Calculated properties

When Cr₂V₃Se₆ (space group No. 146) is calculated with DFT-r2SCAN, the energy of the lowest non-ferromagnetic order relative to the ferromagnetic state is -74 meV per magnetic atom.

We ran DFT-r2SCAN on ordered K₀.₅Na₀.₅BeF₃ (space group No. 12) and found that its magnetization M is 0.00 μ_B/atom.